Calculated properties

La2Ni15Al2 [R-3m] by r²SCAN → EFG tensor eigenvalue V_zz for La 9.79 ×10²¹ V/m², EFG asymmetry parameter η at the La site 0.00, La NQCC (absolute value) 48.7 MHz, highest nuclear quadrupole resonance frequency of lanthanum 10.4 MHz, EFG tensor eigenvalue V_zz for Al 0.97 ×10²¹ V/m², EFG asymmetry parameter η at the Al site 0.00
Tl3YSb2Se6 [C2/m] by r2SCAN+rVV10 → EFG tensor eigenvalue V_zz for Y 1.70 ×10²¹ V/m², EFG asymmetry parameter η at the Y site 0.27, EFG tensor eigenvalue V_zz for Sb -1.73 ×10²¹ V/m², EFG asymmetry parameter η at the Sb site 0.09, Sb NQCC (absolute value) 22.7 MHz, highest nuclear quadrupole resonance frequency of antimony 6.80 MHz
scandium zirconium phosphide (ScZr4P5) [#139] by r²SCAN → EFG tensor eigenvalue V_zz for Sc 0.58 ×10²¹ V/m², EFG asymmetry parameter η at the Sc site 0.00, Sc NQCC (absolute value) 3.11 MHz, highest nuclear quadrupole resonance frequency of scandium 0.666 MHz
Sc2O2Te [#194] by r²SCAN → EFG tensor eigenvalue V_zz for Sc -1.13 ×10²¹ V/m², EFG asymmetry parameter η at the Sc site 0.00, Sc NQCC (absolute value) 6.00 MHz, highest nuclear quadrupole resonance frequency of scandium 1.29 MHz, EFG tensor eigenvalue V_zz for O -2.38 ×10²¹ V/m², EFG asymmetry parameter η at the O site 0.00